Simulation summary

[r2SCAN+rVV10//rev-vdW-DF2] the reaction H2* → 2 H* on Ru/Si-terminated CsCl-type RuSi(110) (remark: not checked against measurements): reaction energy (each species adsorbed separately) = -0.07 eV
[r2SCAN+rVV10] anatase cell of 8 TiO2 units with 3 of its titanium atoms replaced by tellurium, one SQS supercell relaxed to zero stress, P1 symmetry, parent anatase axes, a ≤ b (remark: not checked against measurements; the anatase cell is partly reconstructed; includes local shifts around the defects): mean polar displacement of Ti along a = 0.042 Å, mean polar displacement of Ti along b = 0.014 Å, mean polar displacement of Ti along c = 0.018 Å
[HSE06 on r2SCAN geometries] low-density a-InGaZnO4 (ρ = 5.24 g/cm³), O atom (bonded to 3 In and 1 Ga; 2.85 Å from the defect) at an O vacancy holding two H (charge 0; as two H on metals; the missing O was bonded to 2 Ga and 1 Zn; nearest metals Ga at 1.9 Å, Zn at 2.1 Å, Ga at 2.2 Å, In at 3.4 Å and Ga at 3.7 Å) (remark: such values missed their lab check; a learned potential made the glass; the sign means little, as η is near 1): quadrupole coupling C_Q of ¹⁷O = -2.00 MHz
[HSE06 on r2SCAN geometries] indium zinc oxide (amorphous, 1 In per 3 Zn), O atom (bonded to 1 In and 3 Zn; to 4 Zn without the defect; 3.73 Å from the defect) at an O vacancy (charge 0; the missing O was bonded to 1 In and 3 Zn; nearest metals Zn at 1.4 Å, Zn at 1.8 Å, In at 2.0 Å, Zn at 2.5 Å and Zn at 3.1 Å) (remark: such values missed their lab check; a learned potential made the glass; the structure isn't a minimum in HSE06): quadrupole coupling C_Q of ¹⁷O = 3.54 MHz
[CCSD(T)//ωB97X-D3(BJ)] gaseous RuCl3(OH), name: trichloro(hydroxo)ruthenium (remark: not checked against measurements): vertical ionization energy = 9.46 eV, adiabatic ionization energy = 9.43 eV, vertical electron affinity = 2.58 eV, adiabatic electron affinity = 3.96 eV, anion vertical detachment energy = 4.45 eV
[ωB97X-D3(BJ)] gaseous ZrCpBr2, name: dibromo(cyclopentadienyl)zirconium: shortest Zr-C distance (center to ligand) = 2.433 Å, longest Zr-C distance (center to ligand) = 2.485 Å, Zr-Br distance (center to ligand) = 2.510 Å, Br-Zr-Br angle = 119 degrees, smallest Br-Zr-Cp angle = 119 degrees, largest Br-Zr-Cp angle = 122 degrees
[transition-state theory on rev-vdW-DF2//r2SCAN+rVV10] bare copper(111), reaction [C5H7N2]* + Ru(tmm)(CO)3 → [C5H7N2]Ru(tmm)(CO)2* + CO (Ru(tmm)(CO)3 = tricarbonyl(trimethylenemethane)ruthenium) at a full inhibitor layer of 1,3-dimethylimidazol-2-ylidene (bound by IMe → C5H7N2* + ½ H2; 3.4 per nm²), 1.48 nm² supercell, gas pressure 10 Pa (remark: not checked against measurements; from a constrained structure, not a true saddle; the final products' energy is unknown; with estimated vibrations): log10 of the net rate per site in s⁻¹, ignoring competing reactions (150 °C) = -45.8, log10 of the net rate per site in s⁻¹, ignoring competing reactions (250 °C) = -37.2, log10 of the net rate per site in s⁻¹, ignoring competing reactions (350 °C) = -31.3
[rev-vdW-DF2] BH3 on F-precovered Ir(111) (13.6 F/nm²), A = 1.03 nm²: net Bader charge on the adsorbate = 0.13 e, work function change on adsorption = -0.20 eV, highest harmonic wavenumber of the adsorbate = 2465 cm-1
[ωB97X-D3(BJ) (ωB97X-V for some structures)] reaction intermediate of WOF4 + AlH(CH3)2 → WH(O)F3 + Al(CH3)2F (ligand exchange, gas phase), singlet state, after bond formation but before bond cleavage: entropy at 298 K and 1 bar relative to the separated reactants = -169.0 J/(mol K)
[LAK on r2SCAN geometries] a-InGaZnO (In:Ga:Zn = 10:1:1), In atom (bonded to 5 O; 2.14 Å from the defect) at an O vacancy (charge +2; the missing O was bonded to 4 In; nearest metals In at 2.1 Å, In at 2.4 Å, In at 2.6 Å, In at 2.6 Å and Zn at 3.4 Å) (remark: such values missed their lab check, which had only other elements; a learned potential made the glass): quadrupole coupling C_Q of ¹¹⁵In = 189 MHz
[r2SCAN-D4//ωB97X-D3(BJ)] gas-phase reaction MoCl5 + HOSiH2OSiH2OH → Mo(OSiH2OSiH2OH)Cl4 + HCl, path: proton relay through the neighboring OH; second reactant: a molecular model of a pair of neighbouring silanols; surface modeled: silica (remark: not checked against measurements; the direct proton transfer may be lower): activation enthalpy at 298 K (from separated reactants, doublet path) = -22.3 kJ/mol
[scalar-relativistic LDA] two-atom system of uncharged Li and I in free space, collision treated classically, repulsive wall only, lowest state found, as a function of relative translational energy (remark: not checked against measurements): momentum-transfer cross section (at 100 eV) = 2.31 Å², momentum-transfer cross section (at 300 eV) = 1.22 Å², momentum-transfer cross section (at 1000 eV) = 0.509 Å², momentum-transfer cross section (at 3000 eV) = 0.202 Å²
[rev-vdW-DF2//r2SCAN+rVV10] MoO2Cl2 on an amorphous HfO2 film surface with [OH] = 6.7 nm⁻², molecularly adsorbed at 0.84 per nm² (remark: not checked against measurements; one small patch, and a learned potential made the glass): adsorption energy (negative if bound) = -1.51 eV
[rev-vdW-DF2] loss of one H atom from adsorbed CHC to the Ni/Si-terminated NiSi(111) surface, leaving C2* and H* (remark: the surface itself rearranges): C-H distance in the transition state (breaking bond) = 1.85 Å, magnitude of the transition state's imaginary frequency (rigid slab) = 613 cm-1, net Bader charge on the adsorbate in the transition state = -2.22 e, zero-point correction to the forward barrier = -0.16 eV
[r2SCAN+rVV10//rev-vdW-DF2] CH3NCH2 adsorbed on Hf/N-terminated HfN(100) (remark: the same calculation in rev-vdW-DF2 missed its lab check on binding energies; the program warned about an electronic state): harmonic free energy of adsorption at 10 Pa (200 °C) = -1.18 eV, harmonic free energy of adsorption at 10 Pa (300 °C) = -0.93 eV, harmonic free energy of adsorption at 10 Pa (400 °C) = -0.67 eV
[transition-state theory on r2SCAN+rVV10] a-WO3 with 4.1 OH/nm² (W native oxide model), reaction Ru(tmm)(CO)3 → Ru(tmm)(CO)2* + CO (Ru(tmm)(CO)3 = tricarbonyl(trimethylenemethane)ruthenium) at a full inhibitor layer of trimethoxy(propyl)silane (bound by Si(nPr)(OMe)3 + H* → SiC5H13O2* + CH4O; 2.0 per nm²), 1.46 nm² supercell, gas pressure 10 Pa (remark: not checked against measurements; an unconfirmed saddle; one patch of a glass that a learned potential made; with estimated vibrations): log10 of the prefactor of the reaction from the adsorbed state in s⁻¹ (250 °C) = 13.0, log10 of the rate constant of the reaction from the adsorbed state in s⁻¹ (250 °C) = -6.6
[DFT (PBEsol)] monoclinic Hf0.5Zr0.5O2, space group P21/c, doped with erbium (6.25% of cation sites) and containing 1.56% compensating oxygen vacancies, coherent with the (001) plane of the polar phase at -2% biaxial strain, in its own most stable orientation, one SQS supercell (Hf15Zr15Er2O63) (remark: not checked against measurements): mean static permittivity (at fixed strain) = 18.1, static permittivity normal to the film (at fixed strain, with its long axis along the film's normal and its twofold axis in the film's plane) = 15.7, mean optical permittivity = 5.08, lowest principal static permittivity (at fixed strain) = 15.5, middle principal static permittivity (at fixed strain) = 18.9, highest principal static permittivity (at fixed strain) = 19.8
[r2SCAN meta-GGA] Al2MgO4 spinel (#227), chromium incorporated on the magnesium sublattice (Cr_Mg): local moment on the Cr atom (charge +3, in its PAW sphere) = 0.97 μB, local moment on the Cr atom (charge +2, in its PAW sphere) = 1.80 μB, local moment on the Cr atom (charge +1, in its PAW sphere) = 2.58 μB, local moment on the Cr atom (charge 0, in its PAW sphere) = 3.30 μB, local moment on the Cr atom (charge -1, in its PAW sphere) = 3.75 μB
[r2SCAN meta-GGA] bcc W(110)/W(110) interface with 3.5 × 10¹⁴ S atoms/cm² between the two sides, lower layer first, close-packed rows parallel (remark: an idealized interface): net Bader charge per area of the S = -3.8 e/nm²
[r2SCAN meta-GGA] the bcc W(110) / D022 Al3Nb(112) junction, listed from the bottom up, matched at 12:3 surface cells, strained by up to 1%, close-packed rows parallel (remark: this method missed its lab check; an idealized interface): work of adhesion (between the lower W and the upper Al3Nb) = 4.43 J/m²
[ωB97M-V//r2SCAN+rVV10] a-Al2O3 (7.2 OH/nm²), reaction O-H* + Mo(MeCp)(CO)2(NO) → O-Mo(CO)2(NO)* + MeCpH (Mo(MeCp)(CO)2(NO) = dicarbonyl(methylcyclopentadienyl)(nitrosyl)molybdenum) at a full inhibitor layer of acetylacetone (enol) (bound by Hacac + OH* → C5H7O2* + H2O; 3.6 per nm²), less one molecule per cell,, supercell area of 1.11 nm² (remark: not checked against measurements; one patch of a glass that a learned potential made; the slab has a lower form): transition-state energy (relative to the separated reactants) = 1.35 eV, activation barrier (from the adsorbed state) = 2.09 eV, shift of the transition-state energy by the inhibitor (inhibited less uninhibited surface, each at its best site) = 0.73 eV, reaction energy (from the separated reactants to the adsorbed products) = 0.77 eV, reaction energy (from the separated reactants to the separated products) = 1.09 eV
[RPBE//rev-vdW-DF2] the reaction Al(iPr-amd)* → Al* + iPr-amd* on Al/Co-terminated CoAl(110), iPr-amd: N,N'-diisopropylacetamidinate (remark: this method puts whole depositions too far uphill): reaction energy (each species adsorbed separately) = 2.12 eV
[HSE06 hybrid DFT] β-Ga2O3 (111) twin boundary (remark: not checked against measurements): work of separation = 2.05 J/m²
[r2SCAN+rVV10] initially clean bixbyite In2O3(111) after adsorption of 10.1 HCl/nm², cell area 1.78 nm² (remark: a rebuilt layer, which a real surface needn't reach; from a provisional projection): mean H-O ICOHP (added H bonded to 1 O) = -8.86 eV, mean H-O bond order ICOBI (added H bonded to 1 O) = 0.72